| compound | symmetry | system | method | remark | result |
|---|---|---|---|---|---|
| ScRhAu₂ | I4/mmm, no. 139 | - | SevenNet-0 (machine-learned potential) | doubtful: it relaxed to a cell whose proportions differ from the given one's by over 8%; without LO-TO splitting | top zone-centre optical mode 187 cm-1 |
| Sn₅Ge₇ | Cm, no. 8 | Si substituting for Ge (Si_Ge) (site 2 of 7), 7.14% Si | PBEsol+SOC | - | electronic density of states near the Fermi level (within about 0.4 eV) 0.114 states/eV per atom |
| HfPdSi (010) | P2₁/m, no. 11 | 5.8 Å film | PBEsol | - | surface formation energy 2.46 J m⁻² |
| InSbO₃ | R3m, no. 160 | - | PBEsol | - | elastic stiffness c13 39.40 GPa; elastic stiffness c33 93.11 GPa; elastic stiffness c44 16.36 GPa; isotropic Poisson ratio (VRH) 0.359; aggregate compressional wave velocity VP 4.311 km s⁻¹; speed of sound (shear waves, polycrystal) 2.021 km s⁻¹ |
| Hf₂Si | I4/mcm, no. 140 | Li substituting for Hf (Li_Hf), 1 in 16 | PBEsol | - | substitution energy E_sub 2.43 eV |
| La2AgP2O | C2/m | Hg substituting for Ag, 1 in 6 | WC | doubtful: it includes the strain energy of another functional's geometry | substitution energy E_sub -0.04 eV |
| Bi₂Sb₄STe₈ | P1, no. 1 | As substituting for Bi (As_Bi) (next to 2 S and 4 Te), 1 in 4 | r2SCAN+D3(BJ) | - | substitution energy E_sub 0.79 eV |
| Ba₂AuS₂Br | R-3m, no. 166 | - | B3PW91 | - | calculated band gap 3.88 eV |
| SrBa₂NSb | P4/mmm, no. 123 | - | PBEsol | - | elastic stiffness c44 34.28 GPa; isotropic Poisson ratio (VRH) 0.214; aggregate compressional wave velocity VP 3.957 km s⁻¹; speed of sound (shear waves, polycrystal) 2.387 km s⁻¹; Debye temperature from elastic constants 251.5 K |
| NbW₂Mo₃ (010) | Cmmm, no. 65 | 4.7 Å film | r2SCAN | - | calculated band gap 0.00 eV |
| Ti₈N₄O | P-4m2, no. 115 | neutral N vacancy (V_N) (site 1 of 3), 26-atom cell, from the pure elements | HSE06 | doubtful: it includes the strain energy of another functional's geometry | ΔEf 3.58 eV |
| Ti₃MoCu₂ (110) | P4/mmm, no. 123 | 6.7 Å film | PBEsol | - | surface formation energy 2.17 J m⁻² |
| Ir6InAl | P4/mmm | Pd substituting for Ir (next to 4 In and 8 Ir), 1 in 24 | PBEsol | - | electronic density of states near the Fermi level (within about 0.4 eV) 0.954 states/eV per atom |
| TaSn₂ (100) | Fddd, no. 70 | 8.4 Å film | optPBE-vdW | doubtful: it includes the strain energy of another functional's geometry | surface formation energy 1.40 J m⁻² |
| Nb₅Si₂P | Fmmm, no. 69 | Zn substituting for Si (Zn_Si), 1 in 8 | PET-MAD-S 1.6 (machine-learned potential) | - | substitution energy E_sub 1.25 eV |
| Hf3TiS4Se4 | P-3m1 | neutral Ti interstitial, 36-atom cell | r2SCAN+D3(BJ) | - | maximum host-atom displacement 2.806 angstrom |
| ordered Hf₀.₅Zr₁.₅N (010) | Amm2, no. 38 | 3.8 Å film | LDA | doubtful: it includes the strain energy of another functional's geometry | surface formation energy 2.48 J m⁻² |
| IrNi₅ | Amm2, no. 38 | neutral Ir vacancy (V_Ir), 36-atom cell, Ni-rich | MS-B86bl | doubtful: it includes the strain energy of another functional's geometry | ΔEf 1.82 eV |
| Zr₄AlN₃ | P6₃/mmc, no. 194 | C substituting for N (C_N) (site 1 of 2), 1 in 18 | r2SCAN | - | electronic density of states near the Fermi level (within about 0.4 eV) 0.237 states/eV per atom |
| BaMo3Te3 | P63/m | - | PET-OMat-S (machine-learned potential) | - | elastic stiffness c44 29.18 GPa; isotropic Poisson ratio (VRH) 0.264; aggregate compressional wave velocity VP 3.275 km s⁻¹; speed of sound (shear waves, polycrystal) 1.855 km s⁻¹; Debye temperature from elastic constants 204.8 K |
| Rb₃CrH₆ | Fm-3m, no. 225 | Sr substituting for Rb (Sr_Rb) (12-fold site), 1 in 12 | AM05 | doubtful | total spin magnetic moment of the cell 11 μB |
| Cd₄Hg₂Se₅Te | P3m1, no. 156 | Al substituting for Hg (Al_Hg) (site 2 of 2), 1 in 6 | r2SCAN+D3(BJ) | doubtful: it includes the strain energy of another functional's geometry | substitution energy E_sub -1.07 eV |
| CV₂ | P-3m1, no. 164 | O substituting for C (O_C), 1 in 9 | r2SCAN | - | unit-cell parameter a 2.878 angstrom; lattice parameter c 4.485 angstrom; doped-site bond distance d_avg, averaged over the 6 nearest neighbours 2.040 angstrom; change in cell volume per atom -0.296 % |
| Ag₂Cu₃Al | - | (001) slab, about 13 Å thick (on the ordered crystal's own axes), with Co for the outermost Ag | HSE06 | - | electronic density of states near the Fermi level (within about 0.2 eV) 0.268 states/eV per atom; spin polarisation of the electronic states near the Fermi level -6.60 %; maximum atom-resolved spin moment 1.963 μB |